Task: estimate the DD-PBE0 on HSE06 geometries result for the Zn_Al-Mg_Al complex in w-AlN (charge 0, spin 1, about Cs symmetry, nucleus: Al with 4 N at 1.88 to 1.93 Å, 4.94 Å from the atom with the most spin).
Answer: ²⁷Al C_Q 6.34 MHz and integrated spin magnetization in the atom's Voronoi volume 0.000 electrons